When RuCoIrNiSi8 [Pmm2, orthorhombic] is calculated with PET-OMat-S (machine-learned potential), the enthalpy of formation is -0.40 eV atom⁻¹.